Calculated properties

Calculations on KIrSe2 (R-3m, no. 166) with DFT-PBEsol (remark: doubtful) yield a static dielectric constant of 12.8.
Calculations on Ba4N2HBr (R-3m) with DFT-PBEsol (remark: doubtful) yield a static dielectric constant of 87.4.